First-principles data

We ran DFT (PBEsol) on Ga6ZnCa [P4/mmm, #123] and found that its volume is 18.3 Å³/atom.
When Cu2PtHf3 [P4/mmm, #123] is calculated with SevenNet-l3i5 (machine-learned potential) (remark: without LO-TO splitting), the highest zone-center phonon frequency is 146 cm-1.
We ran DFT (PBEsol) on Al5Sb2As3 [Cm, #8] (remark: doubtful) and found that its mean electronic relative permittivity is 10.71 and its long-wavelength refractive index (mean over directions) is 3.273.
We ran r2SCAN+rVV10 on Ni6Rh3Sc2Y [C2/m, #12] and found that its formation energy is -0.41 eV/atom.
We ran WC on Ag2SrTe2 [P-3m1, #164] and found that its hole mass (harmonic mean over directions) is 0.196 m_e.
When AlGa2InAs3P [Cm, #8] is calculated with r2SCAN meta-GGA (remark: doubtful), the static dielectric constant is 12.6.
We ran DFT (PBEsol) on ZnRh2Sc2 [Immm, #71] and found that its calculated band gap is 0.00 eV.
When B2PSb [P-4m2, #115] is calculated with HSE06 hybrid DFT, the lowest optical phonon at the zone centre (negative if imaginary) is 218.9 cm⁻¹.